First-principles data

cubic Sc₃CuO (Pm3̄m, no. 221) | HSE | lowest zone-center optical phonon frequency (negative if imaginary): 116.7 1/cm